crystal & system & functional & result \\
\hline
second intermediate in the aqueous cleavage of the Sn-O bond of SnF3-OSi(OH)3 (a cluster model of a silicate of Sn) by HCl & 3 further explicit waters, etchant at 1 mol/L, its parts already together, a path on which the metal first binds the new group; at this point: with the bond whole and a new group other than water on the metal & ωB97M-V/SMD//B3LYP-D4 & Sn-O Wiberg bond order (bond to the leaving group) 0.35; central Sn atomic charge (IAO) 1.96 e; q$_{IAO}$(leaving O) -0.89 e; WBI of the newly formed Sn–Cl bond 0.74 \\
the second intermediate in the aqueous cleavage of the Sn-O bond of Sn(OH)3-OSn(OH)3 (a cluster model of SnO2) by HF2⁻ & 2 further explicit waters, etchant at 1 mol/L, a path on which the metal first binds the new group; at this point: with the bond whole and a new group other than water on the metal & ωB97M-V/SMD//B3LYP-D4 & Sn-O Wiberg bond order (bond to the leaving group) 0.37; central Sn atomic charge (IAO) 2.02 e; q$_{IAO}$(leaving O) -0.86 e \\
second intermediate in the aqueous cleavage of the Sn-O bond of SnF3-OSi(OH)3 (a cluster model of a silicate of Sn) by HF & 3 further explicit waters, etchant at 1 mol/L, a path on which the metal first binds the new group; at this point: with the bond whole and a new group other than water on the metal & ωB97M-V/SMD//B3LYP-D4 & Sn-O Wiberg bond order (bond to the leaving group) 0.39; central Sn atomic charge (IAO) 2.14 e; q$_{IAO}$(leaving O) -0.91 e \\
third transition state of the Sn-O bond rupture mechanism in the wet etching of SnO$_2$ by aqueous HF$_2$⁻ (cluster model Sn(OH)$_3$-OSn(OH)$_3$) & 6 further explicit waters, etchant at 1 mol/L, a path on which the metal first binds the new group; at this point: H transfer & ωB97M-V/SMD//B3LYP-D4 & Sn-O Wiberg bond order (bond to the leaving group) 0.28; central Sn atomic charge (IAO) 2.00 e; q$_{IAO}$(leaving O) -0.75 e \\